Computed values

| compound | symmetry | method | remark | highest optical phonon frequency at Γ [cm^-1] |
|---|---|---|---|---|
| BaSb$_2$Zn | P4/nmm | PET-OMAD-S (machine-learned potential) | without LO-TO splitting | 181 |
| S$_2$Se$_2$SnW | P$\bar{3}$m1 | rVV10 | without LO-TO splitting | 344 |
| Cu$_7$W | Fm$\bar{3}$m | GFN1-xTB (tight binding) | without LO-TO splitting | 151 |
| Co$_3$Mn$_4$Pt | P4/mmm | LDA | without LO-TO splitting | 318 |
| FeSn$_2$ | Fddd | SevenNet-0 (machine-learned potential) | without LO-TO splitting | 192 |
| C$_{13}$H$_6$F$_4$O$_4$Se | P2$_1$2$_1$2$_1$ | rVV10 | without LO-TO splitting | 3165 |
| Mg2CdZnO4 | P3m1 | r²SCAN+D4 | without LO-TO splitting | 634 |
| Pd$_3$Pt$_5$ | R$\bar{3}$m | EAM (force field) | without LO-TO splitting | 222 |